First-principles data

| formula | space group | method | result |
|---|---|---|---|
| C10H14CdN8O2 | P-1 | r²SCAN + spin-orbit coupling | SOC-induced valence-band spin splitting 0.00 meV; valence-band spin-splitting coefficient α 0.00 eV Å; conduction-band spin splitting Δ_c 0.00 meV; linear spin-splitting coefficient of the conduction band 0.00 eV Å |
| ordered Rb1.5Li0.5CeSe3 | C2/m | r²SCAN + spin-orbit coupling | SOC-induced valence-band spin splitting 0.00 meV; valence-band spin-splitting coefficient α 0.00 eV Å; conduction-band spin splitting Δ_c 0.00 meV; linear spin-splitting coefficient of the conduction band 0.00 eV Å |
| CuFrO2 | Cmcm | r²SCAN + spin-orbit coupling | SOC-induced valence-band spin splitting 0.00 meV; valence-band spin-splitting coefficient α 0.00 eV Å; conduction-band spin splitting Δ_c 0.00 meV; linear spin-splitting coefficient of the conduction band 0.00 eV Å |
| SnAgAsTe3 | P2_1/m | r²SCAN + spin-orbit coupling | SOC-induced valence-band spin splitting 0.00 meV; valence-band spin-splitting coefficient α 0.00 eV Å; conduction-band spin splitting Δ_c 0.00 meV; linear spin-splitting coefficient of the conduction band 0.00 eV Å |
| CsK2LaCl6 | R3 | r²SCAN + spin-orbit coupling | SOC-induced valence-band spin splitting 20 meV; conduction-band spin splitting Δ_c 5 meV |
| Ag3PdSc3O8 | C2/m | r²SCAN + spin-orbit coupling | SOC-induced valence-band spin splitting 0.00 meV; valence-band spin-splitting coefficient α 0.00 eV Å; conduction-band spin splitting Δ_c 0.00 meV; linear spin-splitting coefficient of the conduction band 0.00 eV Å |
| cubic double perovskite BiLuBa2O6 | - | r²SCAN + spin-orbit coupling | SOC-induced valence-band spin splitting 0.00 meV; valence-band spin-splitting coefficient α 0.00 eV Å; conduction-band spin splitting Δ_c 0.00 meV; linear spin-splitting coefficient of the conduction band 0.00 eV Å |
| NpLi5N4 | Immm | r²SCAN + spin-orbit coupling | SOC-induced valence-band spin splitting 0.00 meV; valence-band spin-splitting coefficient α 0.00 eV Å; conduction-band spin splitting Δ_c 0.00 meV; linear spin-splitting coefficient of the conduction band 0.00 eV Å |
| ordered Bi2Te1.5Se1.5 | Cm | r²SCAN + spin-orbit coupling | SOC-induced valence-band spin splitting 41 meV; conduction-band spin splitting Δ_c 68 meV; linear spin-splitting coefficient of the conduction band 1.1 eV Å |
| Mo12Hf3PbK10O48 | R-3 | r²SCAN + spin-orbit coupling | SOC-induced valence-band spin splitting 0.00 meV; valence-band spin-splitting coefficient α 0.00 eV Å; conduction-band spin splitting Δ_c 0.00 meV; linear spin-splitting coefficient of the conduction band 0.00 eV Å |
| C17H15N3 | P-1 | r²SCAN + spin-orbit coupling | SOC-induced valence-band spin splitting 0.00 meV; valence-band spin-splitting coefficient α 0.00 eV Å; conduction-band spin splitting Δ_c 0.00 meV; linear spin-splitting coefficient of the conduction band 0.00 eV Å |
| C10H28N32O8 | P-1 | r²SCAN + spin-orbit coupling | SOC-induced valence-band spin splitting 0.00 meV; valence-band spin-splitting coefficient α 0.00 eV Å; conduction-band spin splitting Δ_c 0.00 meV; linear spin-splitting coefficient of the conduction band 0.00 eV Å |
| LaHfSbO6 | P312 | r²SCAN + spin-orbit coupling | SOC-induced valence-band spin splitting 13 meV; valence-band spin-splitting coefficient α 0.06 eV Å; conduction-band spin splitting Δ_c 0.00 meV |
| CeCs2S2Br2 | I4/mmm | r²SCAN + spin-orbit coupling | SOC-induced valence-band spin splitting 0.00 meV; valence-band spin-splitting coefficient α 0.00 eV Å; conduction-band spin splitting Δ_c 0.00 meV; linear spin-splitting coefficient of the conduction band 0.00 eV Å |
| Na3In3GeO8 | R-3m | r²SCAN + spin-orbit coupling | SOC-induced valence-band spin splitting 0.00 meV; valence-band spin-splitting coefficient α 0.00 eV Å; conduction-band spin splitting Δ_c 0.00 meV; linear spin-splitting coefficient of the conduction band 0.00 eV Å |
| NaK3Rb2F6 | C2/m | r²SCAN + spin-orbit coupling | SOC-induced valence-band spin splitting 0.00 meV; valence-band spin-splitting coefficient α 0.00 eV Å; conduction-band spin splitting Δ_c 0.00 meV; linear spin-splitting coefficient of the conduction band 0.00 eV Å |